With r²SCAN+rVV10, we obtain for the reaction H(g) + Cl* → HCl(g) (abstraction by a radical) at a surface Si atom on Cl-terminated Si(001)-(2×1) under −1.5% in-plane strain (surface supercell of 2.29 nm²) a H-Cl distance at the transition state (a bond that the reaction forms) of 1.68 Å, a Si-Cl distance at the transition state (a bond that the reaction breaks) of 2.20 Å and a lower bound on the transition state's imaginary frequency of 697 cm-1. With optB88-vdW//rev-vdW-DF2, we obtain for HBr* + O* → OH* + Br* on tetragonal MoSi2 (112), Si-terminated surface (remark: not checked against measurements) a reaction energy (each species adsorbed separately) of -1.67 eV. With LAK on r²SCAN geometries, we obtain for an O atom (bonded to 2 In and 2 Zn; 3.15 Å from the defect) at interstitial H (charge -1; as a hydroxyl; nearest metals Zn at 2.5 Å, In at 2.6 Å, In at 2.6 Å, Zn at 2.9 Å and Ga at 3.0 Å) in amorphous mixed oxide of indium, gallium and zinc in the atomic proportions 2:2:1 (remark: such values missed their lab check; a learned potential made the glass; metals trap two of the electrons, and in HSE06 such forms are almost never as stable as charge +1; includes a lasting rearrangement of the glass) a quadrupole coupling C_Q of ¹⁷O of 2.95 MHz. Calculations on intact adsorbed Si(nPr)(OMe)3 on hydroxylated monoclinic HfO2(-111), with 2.3 terminal OH and 2.3 bridging OH per nm² (coverage 0.76 per nm²) with r²SCAN on r²SCAN+rVV10 geometries yield a shift of the vacuum level by the adsorbate (relative to the adsorbate-free surface) of -0.54 eV. With PBEsol, we obtain for interstitial H at the (211) twin boundary in θ-CuAl2 (1 solute atom per 0.74 nm²) (remark: not checked against measurements) a Rice-Wang change in the work of separation per solute atom (negative if embrittling) (solute left where the cleavage finds it) of -0.20 eV. Calculations on gaseous Ir(hfac)(C2H4) (name: (ethylene)(hexafluoroacetylacetonato)iridium) with r²SCAN-D4//ωB97X-D3(BJ) (remark: not checked against measurements; an electronic state is unsure) yield a vertical electron affinity of 1.71 eV. Calculations on gaseous VCp2 (name: bis(cyclopentadienyl)vanadium) with ωB97X-D3(BJ) yield a Hirshfeld charge on the V atom of 0.16 e, a Hirshfeld charge on each cyclopentadienyl ligand of -0.08 e, a Hirshfeld spin population on the V atom of 2.61 and a Hirshfeld spin population on each cyclopentadienyl ligand of 0.20. Calculations on a C atom (in C6H5CoO; bonded to O and Co, and to 3 W of the surface) of the adsorbed product of the step CoCp(CO)2 → Co(C5H5)(CO)* + CO* on adsorbate-free W(110) (surface coverage 0.88 nm⁻²) with r²SCAN ΔSCF on r²SCAN+rVV10 geometries (remark: its lab check passed, but had no case like this; the product may have lower forms) yield a core-level C 1s binding energy (from the Fermi level, calibrated to one measured line) of 284.45 eV. With rev-vdW-DF2//r²SCAN+rVV10, we obtain for HfCl4 adsorbed on hydroxylated monoclinic ZrO2(001), with 7.5 bridging OH per nm² (coverage 0.93 per nm², intact) (remark: not checked against measurements) an adsorption energy (negative if bound) of -2.29 eV. With r2SCAN, we obtain for interstitial N at the metastable form of the coincidence interface of RuAl(110) with O-terminated α-quartz SiO2(0001) (most stable interstitial site, one solute atom per 1.26 nm², matched at 10:6 surface cells, rotated by 0°, SiO2 strained by 1.1% and -1%) (remark: not checked against measurements; an idealized interface, with no sites tried inside the SiO2; the partner has distorted; the clean interface may be only metastable; may not be fully relaxed; the host has moments that may be an artifact; the interface was relaxed in a higher electronic state) a segregation energy from an interstitial site in bulk RuAl (negative if bound) of -1.79 eV. Calculations on an isolated pair of neutral V and Re atoms (lowest electronic state found, head-on collision, by centre-of-mass energy) with scalar-relativistic ωB97M-V (remark: not checked against measurements) yield a distance of closest approach (at 300 eV) of 0.838 Å, a distance of closest approach (at 1000 eV) of 0.629 Å and a distance of closest approach (at 3000 eV) of 0.4521 Å. Calculations on the gas-phase protolysis IrF6 + CH3CH(CH3)OH → Ir(CH3CH(CH3)O)F5 + HF with PBE0-D3(BJ)//ωB97X-D3(BJ) (remark: the same calculation in ωB97M-V missed its lab check on transition metals' reaction enthalpies; strong spin-orbit coupling is left out) yield a reaction enthalpy at 298 K of -69.4 kJ/mol. With PBEsol ΔSCF on r²SCAN geometries, we obtain for a Si_Ga center in CuAu-type In0.5Ga0.5As (In and Ga in alternate (001) planes (the real alloy is mostly random), charge +1, atom: In with 4 As at 2.62 to 2.66 Å, 4.2 Å from the defect) (remark: such values missed their lab check, which had only other elements; one k-point can split like atoms by about 0.3 eV) a core-level In 3d binding-energy shift (relative to the perfect crystal) of 0.24 eV. With HSE06 on r²SCAN+rVV10 geometries, we obtain for Pca2_1 HfO2:Ca with 3.12% Ca on the cation sublattice and 1.56% compensating plus 1.56% uncompensated V_O on the O sublattice (zero stress, single Hf31CaO62 SQS, lowest-energy unconstrained switching path found, 32 f.u. reversed) (remark: not checked against measurements; a path that begins at a vacancy wasn't tried) a switching barrier of 65.6 meV per formula unit. Calculations on a Hf_Al center in α-alumina (net charge +1 e) with r2SCAN (remark: such values missed their lab check) yield an initial-state O 1s binding-energy shift from the perfect crystal (mean over 3 atoms 2.0 Å from the defect's centre) of 0.90 eV, an initial-state O 1s binding-energy shift from the perfect crystal (mean over 3 atoms 2.1 Å from the defect's centre) of 0.71 eV and an initial-state O 1s binding-energy shift from the perfect crystal (mean over 3 atoms 3.2 Å from the defect's centre) of 0.47 eV. Calculations on an As_Si center in β-silicon nitride [P6_3/m] (charge 0, spin 1/2, about Cs symmetry, nucleus: As with 4 N at 1.84 to 1.93 Å, part of the defect and with the most spin) with DD-PBE0 on HSE06 geometries (remark: this charge is never the stable one) yield a quadrupole coupling eQVzz/h of ⁷⁵As of -53.0 MHz and a net spin on the atom (in its Voronoi cell) of 0.299 electrons. With r²SCAN+rVV10, we obtain for a shorted capacitor of wurtzite ZnO (0001) between Nb-ended NbN(111) electrodes (8 cation planes thick, rock-salt NbN strained to fit the film, single domain, planes counted from the interface that the polarization points away from) (remark: not checked against measurements; an interface reacted) a density of states at the Fermi level in cation plane 7 of 0.051 per eV per cation and a density of states at the Fermi level in cation plane 8 of 0.17 per eV per cation. Calculations on Si substituting for Ti at the coincidence interface of C54 TiSi2(001) with bcc Ta(110) (one antisite atom per 1.18 nm², matched at 6:15 surface cells, rotated by 10.7°, Ta strained by 1.6% and 0.2%, with a the shortest axis and c the longest) with PBEsol (remark: the same calculation in r2SCAN missed its lab check; an idealized interface, with no sites tried inside the Ta; the conductor would break within itself first) yield a Rice-Wang change in the work of separation per antisite atom (negative if embrittling) (antisite atom on the Ta fracture surface) of -0.60 eV. With r²SCAN+rVV10, we obtain for the reaction B-O + NH3 → B-NH2 + H-O of one molecule with one B-O bond in borophosphosilicate glass with three B and two P to 14 Si (modelled as Si28B6P4O75) (at one 1.38 Å bond picked for a low transition state, with the attacked B bonded to 3 O, and the leaving O to 1 B and 1 P at an angle of 140° to the bond) (remark: the glass is a bond-switching model) a zero-point correction to the energy of the molecule beside the bond before it reacts (relative to the free gas and the empty glass) of 0.16 eV. Calculations on the gas-phase dissociative ionization e⁻ + MoO2(OEt) → MoO2 + OEt⁺ (rearranged) + 2 e⁻ with CCSD(T)//ωB97X-D3(BJ) (remark: not checked against measurements; some of this molecule's thresholds have a large triples correction) yield a thermochemical threshold energy at 0 K of 10.91 eV. Calculations on a C atom (in CO; bonded to O, and to 3 Rh of the surface) of the adsorbed product of the step CoCp(CO)2 → Co(C5H5)(CO)* + CO* on adsorbate-free Rh(111) (surface coverage 1.01 nm⁻²) with r²SCAN on r²SCAN+rVV10 geometries (remark: the product may have lower forms) yield a Bader charge of C (ground state) of 0.76 e, a Bader charge of C (with the core hole, counting its charge) of 0.05 e and an adsorbate's gain of Bader electrons with the core hole (which overstates the charge transfer) of 1.17. Calculations on butanal adsorbed on diamond(100)-(2×1), with one H on each dimer atom (coverage 0.99 per nm², intact) with ωB97M-V//r²SCAN+rVV10 (remark: not checked against measurements) yield an adsorption energy (negative if bound) of -0.48 eV. With rev-vdW-DF2, we obtain for the MoO2(NH2)Br(ad) → MoO2(HBr)(NH)(ad) step on the Mo/N termination of β-Mo2N(001) (remark: this method puts whole depositions too far uphill) a reaction energy (each species adsorbed separately) of 2.79 eV. With transition-state theory on rev-vdW-DF2//r²SCAN+rVV10, we obtain for the reaction HfCl4 → HfCl3* + Cl* at a full inhibitor layer of ethanol (bound by EtOH → C2H5O* + ½ H2; 6.7 per nm²) on bare TiN(100) (1.78 nm² cell, gas at 10 Pa) (remark: not checked against measurements; from a constrained structure, not a true saddle; the top may be a constrained point on the way into the layer; with estimated vibrations) a log10 of the net rate per site in s⁻¹, ignoring competing reactions (150 °C) of -14.7, a log10 of the net rate per site in s⁻¹, ignoring competing reactions (250 °C) of -11.9 and a log10 of the net rate per site in s⁻¹, ignoring competing reactions (350 °C) of -10.7.